Computed values

crystal  space group  method  remark  highest optical phonon frequency at Γ [1/cm]
FeCo₂Si  No. 225  HSEsol  without LO-TO splitting  335